1. α-quartz SiO2 in P3221, Ag_i, spin-1/2 center with charge 0 and roughly C2 symmetry: PBEsol on HSE06 geometries (remark: this charge is never the stable one) total spin population on the Ag atoms 0.35 electrons, total spin population on the O atoms 0.49 electrons, total spin population on the Si atoms 0.16 electrons
2. c-Si, Ag_Si, spin-1/2 center with charge -2 and roughly C1 symmetry: HSE06 hybrid DFT total spin population on the Ag atoms 0.17 electrons, total spin population on the Si atoms 0.83 electrons